Simulation summary

[PBEsol on HSE06 geometries] zinc blende Si₀.₅Ge₀.₅, vacancy–B complex (Va_Si–B_Ge), an ordered alloy, charge 0, spin 1/2, about Cs symmetry, nucleus: Si with 4 Ge at 2.39 to 2.43 Å, 5.95 Å from the atom with the most spin, mean of 2 alike: site spin magnetisation (Voronoi-cell integration) = 0.031 electrons
[HSE06 hybrid DFT] c-elemental silicon, N–Au complex (N_Si–Au_Si), charge -1, spin 1/2, about Cs symmetry, nucleus: Si with 4 Si at 2.31 to 2.36 Å, 3.83 Å from the atom with the most spin, mean of 2 alike: site spin magnetisation (Voronoi-cell integration) = 0.018 electrons, site-projected net spin of s character (PAW sphere) = 0.002 electrons, spin-up minus spin-down p occupation in the atom's PAW sphere = 0.007 electrons
[r2SCAN on HSE06 geometries] beta-trisilicon tetranitride in P6₃/m, Y substituting for Si, charge -2, spin 1/2, about Cs symmetry, nucleus: N with 2 Si at 1.62 to 1.65 Å and 1 Y at 2.11 Å, 2.11 Å from the atom with the most spin, mean of 2 alike (remark: this charge is never the stable one): site spin magnetisation (Voronoi-cell integration) = 0.038 electrons
[DD-PBE0 on HSE06 geometries] corundum (aluminium oxide), La substituting for Al, charge +2, spin 1, about C1 symmetry, nucleus: La with 10 O at 2.13 to 3.02 Å, part of the defect, 4.14 Å from the atom with the most spin: site spin magnetisation (Voronoi-cell integration) = 0.044 electrons